[transition-state theory on rev-vdW-DF2//r2SCAN+rVV10] amorphous SiO2 with 4.1 OH per nm², reaction [C2H2N3]* + Ru(tmm)(CO)3 → [C2H2N3]Ru(tmm)(CO)2* + CO (Ru(tmm)(CO)3 = tricarbonyl(trimethylenemethane)ruthenium) at a full inhibitor layer of 1,2,4-triazole (bound by triazole + OH* → C2H2N3* + H2O; 3.4 per nm²), 1.45 nm² cell, gas at 10 Pa (remark: not checked against measurements; an unconfirmed saddle; one patch of a glass that a learned potential made; the slab has a lower form; with estimated vibrations): activation energy for reaction out of the adsorbed state from the Arrhenius equation at 250 °C = 1.72 eV, log10 of the rate constant from the adsorbed state in s⁻¹ at 250 °C = -4.7, log10 kr (reverse reaction, kr in s⁻¹) at 250 °C = 4.6, log10 of the reactive sticking coefficient at 250 °C = -18.4